{"compound": "fluorine-passivated Si(100)-2×1 surface with one fluorine atom on each dimer atom", "system": "etch step (*Si)CF3 → *SiF + CF2(g) (CF2 leaving; once the site has reacted with 2 F2; C in place of the reacting Si atom), 1.18 nm² surface cell", "method": "r2SCAN+rVV10", "remark": "may include the relief of strain in an etched pit; other bonds change too", "change in supercell dipole along the outward surface normal, from the pre-reaction surface to the post-reaction surface free of gaseous products [e Å]": 0.01}